DFT results

When an O atom (bonded to 2 In and 1 Zn; 2.67 Å from the defect) at interstitial H (charge -1; as a hydroxyl; nearest metals Zn at 2.6 Å, In at 2.7 Å, Ga at 2.7 Å, Zn at 2.8 Å and Ga at 2.9 Å) in amorphous InGaZnO4 of low density (4.75 g/cm³) is calculated with HSE06 on r2SCAN geometries (remark: such values missed their lab check; a learned potential made the glass; metals trap two of the electrons, and in HSE06 such forms are almost never as stable as charge +1; includes a lasting rearrangement of the glass), the nuclear quadrupole coupling constant C_Q of ¹⁷O is 5.59 MHz.

We ran r2SCAN on an O atom (bonded to 3 In; 2.27 Å from the defect) at an O vacancy holding two H (charge +2; as one H on metal and a hydroxyl; the missing O was bonded to 4 In; nearest metals In at 2.0 Å, In at 2.3 Å, In at 2.4 Å, In at 2.7 Å and In at 3.6 Å) in amorphous oxide with a metal composition of In:Ga:Zn = 2:1:1 (remark: such values missed their lab check; a learned potential made the glass) and found that its nuclear quadrupole coupling constant C_Q of ¹⁷O is 4.80 MHz and its asymmetry parameter η of the electric field gradient tensor is 0.46.